PtGa (P213), (001) surface, 7.5 Å film | PBE | DOS within ~0.2 eV of E_F: 0.359 states/eV per atom
MgAl2 (P-3m1), (11-20) surface, 7.4 Å film | PBE+D3(BJ) (remark: doubtful) | DOS within ~0.2 eV of E_F: 0.536 states/eV per atom
BaGe₃(10-11) (P6₃/mmc, #194), 11.5 Å thin film | r2SCAN+D3(BJ) | DOS within ~0.2 eV of E_F: 0.228 states/eV per atom
Si₂C (disilicon carbide) (Fd-3m, #227), (001) face, 8.1 Å thin film | PBE (remark: doubtful) | DOS within ~0.2 eV of E_F: 0.335 states/eV per atom
B₂NiTa(001) (Pnma, #62), 4.1 Å thin film | r2SCAN | DOS within ~0.2 eV of E_F: 0.551 states/eV per atom
RhCo (P-6m2), (11-20) surface, 5.2 Å film | PBEsol (remark: doubtful) | DOS within ~0.2 eV of E_F: 1.305 states/eV per atom | spin polarization near E_F: -51.76 %
ZrTi5N6 (C2/m), (100) surface, 19.2 Å film | PBEsol | DOS within ~0.2 eV of E_F: 0.436 states/eV per atom
PtSi₂Zr (Pmn2₁, #31) | rev-vdW-DF2 | DOS within ~0.2 eV of E_F: 0.278 states/eV per atom
CuAuSn (I4/mmm) | PBE | DOS within ~0.2 eV of E_F: 0.310 states/eV per atom
Nb2WCN2 (P3m1) | PBE | DOS within ~0.2 eV of E_F: 0.187 states/eV per atom | Hill-averaged shear modulus G_H: 220.6 GPa | Hill-averaged Young's modulus: 541.0 GPa | C11: 589.1 GPa | C12: 221.0 GPa | C13: 143.6 GPa
Li (lithium) (Fm-3m, #225), (110) face, 9.2 Å thin film | PBEsol | DOS within ~0.2 eV of E_F: 0.576 states/eV per atom
GeNiSiTi(100) (Pmn2₁, #31), 7.7 Å thin film | PBE | DOS within ~0.2 eV of E_F: 0.571 states/eV per atom